r²SCAN run on Ba3Au4Al4(001) (Immm, no. 71) finished: WF = 2.07 eV
r²SCAN run on Ti2CO (R-3m), (10-17) surface finished: WF = 3.33 eV